Computed values

Q: What does DFT (PBEsol) give for RhCu$_{2}$Al$_{4}$ (space group Cmmm)?
A: The DOS near E$_{F}$ (about ±0.2 eV) is 0.243 states/eV per atom.

Task: estimate the DFT (r2SCAN) result for EuAg$_{2}$Si$_{2}$ (space group I4/mmm).
Answer: DOS near E$_{F}$ (about ±0.2 eV) 0.998 states/eV per atom, near-E$_{F}$ spin polarization 73.72 % and maximum site-projected spin moment 6.408 μB

Q: What does DFT (PBEsol) give for Rh$_{8}$Ge (space group I4/mmm)?
A: The DOS near E$_{F}$ (about ±0.2 eV) is 1.489 states/eV per atom.

Task: estimate the DFT (r2SCAN) result for B2 NbRu (space group Pm$\bar{3}$m).
Answer: DOS near E$_{F}$ (about ±0.2 eV) 1.569 states/eV per atom and average v$_{F}$ 3.312 10⁵ m/s